Computed values

transition-state theory on optB88-vdW//r²SCAN+rVV10 gives the reaction MoO2Cl2 → MoO2Cl* + Cl* at a full inhibitor layer of aniline (bound by aniline → C6H6N* + ½ H2; 4.0 per nm²), less one molecule per cell, on Ru(0001) with O adatoms occupying 25% of the hcp hollow sites in a (2×2) array (cell footprint 1.76 nm², gas pressure set to 10 Pa) (remark: not checked against measurements; an upper limit; with estimated vibrations) a log10 of the net turnover frequency in s⁻¹ at 250 °C, neglecting competing reactions of 4.2, a log10 of the net turnover frequency in s⁻¹ at 400 °C, neglecting competing reactions of 3.9 and a log10 of the net turnover frequency in s⁻¹ at 550 °C, neglecting competing reactions of 1.1. transition-state theory on rev-vdW-DF2//r²SCAN+rVV10 predicts that the reaction Hf(NMe2)4 → Hf(NMe2)3* + NMe2* (Hf(NMe2)4 = tetrakis(dimethylamido)hafnium) at a full inhibitor layer of aniline (bound by aniline → C6H6N* + ½ H2; 3.9 per nm²), less one molecule per cell, on clean Cu(100) surface (cell footprint 1.01 nm², gas pressure set to 10 Pa) (remark: not checked against measurements; the product can fall back, so it assumes a further step that takes 1 s; with estimated vibrations) has a log10 of the net turnover frequency in s⁻¹ at 150 °C, neglecting competing reactions of -21.7, a log10 of the net turnover frequency in s⁻¹ at 250 °C, neglecting competing reactions of -21.1 and a log10 of the net turnover frequency in s⁻¹ at 350 °C, neglecting competing reactions of -20.6. transition-state theory on rev-vdW-DF2//r²SCAN+rVV10 predicts that the reaction [C6H5O3P]H* + Ru(EtCp)2 → [C6H5O3P]Ru(EtCp)* + EtCpH (Ru(EtCp)2 = bis(ethylcyclopentadienyl)ruthenium) at a full inhibitor layer of phenylphosphonic acid (bound by PhPO3H2 + OH* → PC6H6O3* + H2O; 3.4 per nm²), less one molecule per cell, on non-crystalline SiO2 with 4.1 surface OH groups per square nanometer (cell footprint 1.45 nm², gas pressure set to 10 Pa) (remark: not checked against measurements; an unconfirmed saddle; one patch of a glass that a learned potential made; the separated products may be too high; the slab has a lower form; with estimated vibrations) has a log10 of the net turnover frequency in s⁻¹ at 150 °C, neglecting competing reactions of -25.7, a log10 of the net turnover frequency in s⁻¹ at 250 °C, neglecting competing reactions of -21.5 and a log10 of the net turnover frequency in s⁻¹ at 350 °C, neglecting competing reactions of -18.5. transition-state theory on optB88-vdW//r²SCAN+rVV10 gives the reaction O-[C5H10F3Si]* + Hf(NMe2)4 → O-Hf(NMe2)3* + [C5H10F3Si]NMe2 (Hf(NMe2)4 = tetrakis(dimethylamido)hafnium) at a full inhibitor layer of (dimethylamino)dimethyl(3,3,3-trifluoropropyl)silane (bound by SiMe2(C2H4CF3)(NMe2) + H* → SiC5H10F3* + C2H7N; 1.7 per nm²) on non-crystalline HfO2 with 6.7 surface OH groups per square nanometer (cell footprint 1.19 nm², gas pressure set to 10 Pa) (remark: not checked against measurements; an unconfirmed saddle; one patch of a glass that a learned potential made; other bonds change too; with estimated vibrations) a log10 of the net turnover frequency in s⁻¹ at 150 °C, neglecting competing reactions of -13.4, a log10 of the net turnover frequency in s⁻¹ at 250 °C, neglecting competing reactions of -12.5 and a log10 of the net turnover frequency in s⁻¹ at 350 °C, neglecting competing reactions of -11.8. transition-state theory on optB88-vdW//r²SCAN+rVV10 gives the reaction MoCl5 → MoCl5* (between the inhibitors) at a full inhibitor layer of hexanethiol (bound by HexSH → C6H13S* + ½ H2; 5.9 per nm²), less one molecule per cell, on clean Mo(110) surface (cell footprint 1.54 nm², gas pressure set to 10 Pa) (remark: not checked against measurements; from a constrained structure, not a true saddle; its electronic state is in doubt; the adsorbed precursor is ionized, so this holds only at about one per cell; the inhibitors move aside, over an unknown barrier; the reference layer relaxed to a lower form; the top may be a constrained point on the way into the layer; with estimated vibrations) a log10 of the net turnover frequency in s⁻¹ at 250 °C, neglecting competing reactions of 4.1, a log10 of the net turnover frequency in s⁻¹ at 400 °C, neglecting competing reactions of 4.1 and a log10 of the net turnover frequency in s⁻¹ at 550 °C, neglecting competing reactions of 3.9. transition-state theory on optB88-vdW//r²SCAN+rVV10 gives the reaction O-H* + Ru(EtCp)(dmpd) → O-Ru(dmpd)* + EtCpH (Ru(EtCp)(dmpd) = (2,4-dimethylpentadienyl)(ethylcyclopentadienyl)ruthenium) on hydroxylated monoclinic ZrO2(-111) facet bearing 4.5 bridging OH groups per square nanometer (cell footprint 1.33 nm², gas pressure set to 10 Pa) (remark: r2SCAN+rVV10 missed its lab check on sticking probabilities; crowded by its periodic images) a log10 of the net turnover frequency in s⁻¹ at 150 °C, neglecting competing reactions of -11.8, a log10 of the net turnover frequency in s⁻¹ at 250 °C, neglecting competing reactions of -8.6, a log10 of the net turnover frequency in s⁻¹ at 350 °C, neglecting competing reactions of -6.4 and a log10 of the net turnover frequency in s⁻¹ at 450 °C, neglecting competing reactions of -4.9. transition-state theory on optB88-vdW//r²SCAN+rVV10 gives the reaction N-H* + Ru(EtCp)2 → N-Ru(EtCp)* + EtCpH (Ru(EtCp)2 = bis(ethylcyclopentadienyl)ruthenium) on theta-TaN(0001), NH-terminated, with NH filling all sites of the next N layer (cell footprint 0.89 nm², gas pressure set to 10 Pa) (remark: r2SCAN+rVV10 missed its lab check on sticking probabilities; a structure isn't fully relaxed; crowded by its periodic images; its electronic state is in doubt) a log10 of the net turnover frequency in s⁻¹ at 150 °C, neglecting competing reactions of -24.3, a log10 of the net turnover frequency in s⁻¹ at 250 °C, neglecting competing reactions of -19.5, a log10 of the net turnover frequency in s⁻¹ at 350 °C, neglecting competing reactions of -16.3 and a log10 of the net turnover frequency in s⁻¹ at 450 °C, neglecting competing reactions of -14.0. transition-state theory on HSE06-D3(BJ)//r²SCAN+rVV10 gives the reaction Ru(EtCp)* + H2 → RuH(EtCp)* + H* (with that H on an atom that held the fragment) on Ru(EtCp)(dmpd)-exposed amorphous Ta2O5 (4.7 OH·nm⁻²) carrying O-Ru(EtCp)* from reaction with O-H*, with Hdmpd released (cell footprint 1.27 nm², gas pressure set to 10 Pa) (remark: not checked against measurements; a bond of the adsorbed molecule is much longer than in the gas; one patch of a glass that a learned potential made; the precursor's own reaction is doubtful; the product can fall back, so it assumes a further step that takes 1 s; the slab has a lower form) a log10 of the net turnover frequency in s⁻¹ at 150 °C, neglecting competing reactions of -13.4, a log10 of the net turnover frequency in s⁻¹ at 250 °C, neglecting competing reactions of -12.9, a log10 of the net turnover frequency in s⁻¹ at 350 °C, neglecting competing reactions of -12.5 and a log10 of the net turnover frequency in s⁻¹ at 450 °C, neglecting competing reactions of -12.3. transition-state theory on rev-vdW-DF2//r²SCAN+rVV10 gives the reaction [C4H9S]* + Ru(acac)2(CO)2 → [C4H9S]Ru(acac)2(CO)* + CO (Ru(acac)2(CO)2 = bis(acetylacetonato)dicarbonylruthenium) at a full inhibitor layer of butanethiol (bound by BuSH → C4H9S* + ½ H2; 5.6 per nm²) on clean TiN (100) facet (cell footprint 1.78 nm², gas pressure set to 10 Pa) (remark: not checked against measurements; from a constrained structure, not a true saddle; the final products' energy is unknown; the reference layer relaxed to a lower form; with estimated vibrations) a log10 of the net turnover frequency in s⁻¹ at 150 °C, neglecting competing reactions of -84.0, a log10 of the net turnover frequency in s⁻¹ at 250 °C, neglecting competing reactions of -68.9 and a log10 of the net turnover frequency in s⁻¹ at 350 °C, neglecting competing reactions of -58.7. transition-state theory on rev-vdW-DF2//r²SCAN+rVV10 gives the reaction Si-H* + Hf(MeCp)2Me(OMe) → Si-Hf(MeCp)2Me* + MeOH (Hf(MeCp)2Me(OMe) = methoxo(methyl)bis(methylcyclopentadienyl)hafnium) on hydrogen-terminated silicon (110) surface with one H atom on each topmost Si (cell footprint 1.25 nm², gas pressure set to 10 Pa) (remark: this method missed its lab check on sticking probabilities; a lower path may exist; the saddle may be that of another motion; with estimated vibrations) a log10 of the net turnover frequency in s⁻¹ at 150 °C, neglecting competing reactions of -23.5, a log10 of the net turnover frequency in s⁻¹ at 250 °C, neglecting competing reactions of -19.5, a log10 of the net turnover frequency in s⁻¹ at 350 °C, neglecting competing reactions of -16.8 and a log10 of the net turnover frequency in s⁻¹ at 450 °C, neglecting competing reactions of -14.7. transition-state theory on HSE06-D3(BJ)//r²SCAN+rVV10 predicts that the reaction O-H* + Ru(EtCp)2 → O-Ru(EtCp)* + EtCpH (Ru(EtCp)2 = bis(ethylcyclopentadienyl)ruthenium) at a full inhibitor layer of aniline (bound by aniline + OH* → C6H6N* + H2O; 4.9 per nm²) on (0001)-oriented wurtzite ZnO with a hydroxyl-terminated surface carrying 5.6 bridged OH groups/nm² (cell footprint 1.44 nm², gas pressure set to 10 Pa) (remark: not checked against measurements; from a constrained structure, not a true saddle; its electronic state is in doubt; the final products' energy is unknown; the polar slab has an unscreened field; with estimated vibrations) has a log10 of the net turnover frequency in s⁻¹ at 150 °C, neglecting competing reactions of -120.7, a log10 of the net turnover frequency in s⁻¹ at 250 °C, neglecting competing reactions of -97.9 and a log10 of the net turnover frequency in s⁻¹ at 350 °C, neglecting competing reactions of -82.4. transition-state theory on optB88-vdW//r²SCAN+rVV10 predicts that the reaction RuEt(CO)2* + H2 → RuH(CO)2* + C2H6 on amorphous Al2O3 with 7.2 OH per nm², carrying the product of O-H* + RuCpEt(CO)2 → O-RuEt(CO)2* + CpH (1.11 nm² cell, gas at 10 Pa) (remark: not checked against measurements; a higher saddle may lie on the way; one patch of a glass that a learned potential made; the precursor's own reaction is doubtful; the slab has a lower form) has a log10 of the net turnover frequency in s⁻¹ at 150 °C, neglecting competing reactions of -5.8, a log10 of the net turnover frequency in s⁻¹ at 250 °C, neglecting competing reactions of -4.2, a log10 of the net turnover frequency in s⁻¹ at 350 °C, neglecting competing reactions of -3.2 and a log10 of the net turnover frequency in s⁻¹ at 450 °C, neglecting competing reactions of -2.4. transition-state theory on r²SCAN+rVV10 predicts that the reaction Hf(NMe2)4 → Hf(NMe2)3* + NMe2* (Hf(NMe2)4 = tetrakis(dimethylamido)hafnium) on bare TiC(100) (1.21 nm² cell, gas at 10 Pa) (remark: this method missed its lab check on sticking probabilities; crowded by its periodic images; the product can fall back, so it assumes a further step that takes 1 s) has a log10 of the net turnover frequency in s⁻¹ at 150 °C, neglecting competing reactions of -4.0, a log10 of the net turnover frequency in s⁻¹ at 250 °C, neglecting competing reactions of -3.2, a log10 of the net turnover frequency in s⁻¹ at 350 °C, neglecting competing reactions of -2.7 and a log10 of the net turnover frequency in s⁻¹ at 450 °C, neglecting competing reactions of -4.3. transition-state theory on rev-vdW-DF2//r²SCAN+rVV10 gives the reaction O-H* + Ru(EtCp)2 → O-Ru(EtCp)* + EtCpH (Ru(EtCp)2 = bis(ethylcyclopentadienyl)ruthenium) at a full inhibitor layer of (dimethylamino)trimethylsilane (bound by SiMe3(NMe2) + H* → SiC3H9* + C2H7N; 2.3 per nm²), less one molecule per cell, on hydroxylated rutile SnO2(110) (4.7 terminal and 4.7 bridging OH per nm²) (cell footprint 1.29 nm², gas pressure set to 10 Pa) (remark: not checked against measurements; from a constrained structure, not a true saddle; sensitive to the slab's thickness; the product can fall back, so it assumes a further step that takes 1 s; with estimated vibrations) a log10 of the net turnover frequency in s⁻¹ at 150 °C, neglecting competing reactions of -18.3, a log10 of the net turnover frequency in s⁻¹ at 250 °C, neglecting competing reactions of -14.6 and a log10 of the net turnover frequency in s⁻¹ at 350 °C, neglecting competing reactions of -11.9. transition-state theory on HSE06-D3(BJ)//r²SCAN+rVV10 gives the reaction N-H* + RuCp2 → N-Ru(C5H5)* + CpH (RuCp2 = bis(cyclopentadienyl)ruthenium) on β-Si3N4(0001) surface with 6.0 Cl atoms and 6.0 NH groups per nm² (cell footprint 1.50 nm², gas pressure set to 10 Pa) (remark: r2SCAN+rVV10 missed its lab check on sticking probabilities; a higher saddle may lie on the way) a log10 of the net turnover frequency in s⁻¹ at 150 °C, neglecting competing reactions of -52.6, a log10 of the net turnover frequency in s⁻¹ at 250 °C, neglecting competing reactions of -42.5, a log10 of the net turnover frequency in s⁻¹ at 350 °C, neglecting competing reactions of -35.6 and a log10 of the net turnover frequency in s⁻¹ at 450 °C, neglecting competing reactions of -30.5. transition-state theory on r²SCAN+rVV10 predicts that the reaction Ru(CO)3(C4H5)* + H2 → Ru(CO)2(C4H5)(H2)* + CO on wurtzite CoO(0001) with 5.7 bridging OH per nm² (a model of cobalt's native oxide), carrying the product of Ru(tmm)(CO)3 → C7H5O3Ru* + H* (by C-H scission, and then H2O leaves to the gas, taking the surface's OH with it) (1.40 nm² cell, gas at 10 Pa) (remark: not checked against measurements; a lower path may exist; the precursor's own reaction is doubtful) has a log10 of the net turnover frequency in s⁻¹ at 150 °C, neglecting competing reactions of -16.4, a log10 of the net turnover frequency in s⁻¹ at 250 °C, neglecting competing reactions of -12.7, a log10 of the net turnover frequency in s⁻¹ at 350 °C, neglecting competing reactions of -10.2 and a log10 of the net turnover frequency in s⁻¹ at 450 °C, neglecting competing reactions of -8.3. transition-state theory on r²SCAN+rVV10 gives the reaction O-[C6H11]* + Hf(NMe2)4 → O-Hf(NMe2)3* + [C6H11]NMe2 (Hf(NMe2)4 = tetrakis(dimethylamido)hafnium) at a full inhibitor layer of 3-hexyne (bound by hexyne + H* → C6H11*; 2.7 per nm²) on amorphous MoO3, OH coverage 4.1 nm⁻² (native MoOx model) (cell footprint 1.46 nm², gas pressure set to 10 Pa) (remark: not checked against measurements; a higher saddle may lie on the way; a structure isn't fully relaxed; from a constrained structure, not a true saddle; its electronic state is in doubt; one patch of a glass that a learned potential made; other bonds change too; the true top may be higher; with estimated vibrations) a log10 of the net turnover frequency in s⁻¹ at 150 °C, neglecting competing reactions of 4.1, a log10 of the net turnover frequency in s⁻¹ at 250 °C, neglecting competing reactions of 4.1 and a log10 of the net turnover frequency in s⁻¹ at 350 °C, neglecting competing reactions of 4.0. transition-state theory on optB88-vdW//r²SCAN+rVV10 gives the reaction HfCpCl3 → HfCl3* + C5H5* (HfCpCl3 = trichloro(cyclopentadienyl)hafnium) on clean Co(0001) surface (cell footprint 0.84 nm², gas pressure set to 10 Pa) (remark: r2SCAN+rVV10 missed its lab check on sticking probabilities; crowded by its periodic images; from a constrained structure, not a true saddle; the product can fall back, so it assumes a further step that takes 1 s; with estimated vibrations) a log10 of the net turnover frequency in s⁻¹ at 150 °C, neglecting competing reactions of 3.7, a log10 of the net turnover frequency in s⁻¹ at 250 °C, neglecting competing reactions of 4.0, a log10 of the net turnover frequency in s⁻¹ at 350 °C, neglecting competing reactions of 2.7 and a log10 of the net turnover frequency in s⁻¹ at 450 °C, neglecting competing reactions of 0.5. transition-state theory on rev-vdW-DF2//r²SCAN+rVV10 gives the reaction MoCl5 → MoCl4* + Cl* at a full inhibitor layer of aniline (bound by aniline → C6H6N* + ½ H2; 3.0 per nm²), less one molecule per cell, on clean Rh(111) surface (cell footprint 0.99 nm², gas pressure set to 10 Pa) (remark: not checked against measurements; its electronic state is in doubt; other bonds change too; r2SCAN+rVV10's magnetism here may be an artefact; the inhibitors move aside, over an unknown barrier; the product can fall back, so it assumes a further step that takes 1 s; with estimated vibrations) a log10 of the net turnover frequency in s⁻¹ at 250 °C, neglecting competing reactions of 3.9, a log10 of the net turnover frequency in s⁻¹ at 400 °C, neglecting competing reactions of 3.4 and a log10 of the net turnover frequency in s⁻¹ at 550 °C, neglecting competing reactions of 2.8. transition-state theory on optB88-vdW//r²SCAN+rVV10 predicts that the reaction C4H9S* → C4H9* + S* at a full inhibitor layer of butanethiol (bound by BuSH → C4H9S* + ½ H2; 6.1 per nm²) on clean W(110) surface (supercell area of 1.48 nm²) (remark: r2SCAN+rVV10 missed its lab check on layers' densities and losses; the loss may only thin the layer; the product can fall back, so it assumes a further step that takes 1 s; the products may lie far above their lowest places; with estimated vibrations) has a log10 of the net turnover frequency in s⁻¹ at 150 °C, neglecting competing reactions of 3.3, a log10 of the net turnover frequency in s⁻¹ at 250 °C, neglecting competing reactions of 2.6, a log10 of the net turnover frequency in s⁻¹ at 350 °C, neglecting competing reactions of 2.1 and a log10 of the net turnover frequency in s⁻¹ at 450 °C, neglecting competing reactions of 1.7. transition-state theory on rev-vdW-DF2//r²SCAN+rVV10 gives the reaction Ru(tmm)(CO)3 → Ru(tmm)(CO)2* + CO* (Ru(tmm)(CO)3 = tricarbonyl(trimethylenemethane)ruthenium) at a full inhibitor layer of aniline (bound by aniline → C6H6N* + ½ H2; 3.4 per nm²), less one molecule per cell, on bare W-terminated (0001) WC (cell footprint 0.88 nm², gas pressure set to 10 Pa) (remark: not checked against measurements; a higher saddle may lie on the way; a spectator ligand has slipped on or left its metal; the layer has a lower form; the product can fall back, so it assumes a further step that takes 1 s; with estimated vibrations) a log10 of the net turnover frequency in s⁻¹ at 150 °C, neglecting competing reactions of 2.5, a log10 of the net turnover frequency in s⁻¹ at 250 °C, neglecting competing reactions of 2.1 and a log10 of the net turnover frequency in s⁻¹ at 350 °C, neglecting competing reactions of 0.1. transition-state theory on rev-vdW-DF2//r²SCAN+rVV10 gives the reaction N-H* + Ru(dmbd)(CO)3 → N-Ru(CO)3(dmbd·H)* (Ru(dmbd)(CO)3 = tricarbonyl(2,3-dimethylbutadiene)ruthenium) on NH2/OH/NH-terminated amorphous Si2N2O (1.7, 3.4 and 3.4 groups/nm², respectively) (cell footprint 1.18 nm², gas pressure set to 10 Pa) (remark: this method missed its lab check on sticking probabilities; a lower path may exist; its edge-sharing tetrahedra may be unusually reactive; one patch of a glass that a learned potential made; the product can fall back, so it assumes a further step that takes 1 s; the slab has a lower form; with estimated vibrations) a log10 of the net turnover frequency in s⁻¹ at 150 °C, neglecting competing reactions of -23.9, a log10 of the net turnover frequency in s⁻¹ at 250 °C, neglecting competing reactions of -22.1, a log10 of the net turnover frequency in s⁻¹ at 350 °C, neglecting competing reactions of -20.9 and a log10 of the net turnover frequency in s⁻¹ at 450 °C, neglecting competing reactions of -20.0. transition-state theory on rev-vdW-DF2//r²SCAN+rVV10 gives the reaction Ge-H* + MoO2Cl2 → Ge-(MoO2Cl2·H)* on Ge(100)-(2×1):H with one H per dimer atom (cell footprint 1.28 nm², gas pressure set to 10 Pa) (remark: this method missed its lab check on sticking probabilities; the product can fall back, so it assumes a further step that takes 1 s; with estimated vibrations) a log10 of the net turnover frequency in s⁻¹ at 150 °C, neglecting competing reactions of -12.2, a log10 of the net turnover frequency in s⁻¹ at 250 °C, neglecting competing reactions of -12.4, a log10 of the net turnover frequency in s⁻¹ at 350 °C, neglecting competing reactions of -12.6 and a log10 of the net turnover frequency in s⁻¹ at 450 °C, neglecting competing reactions of -12.7.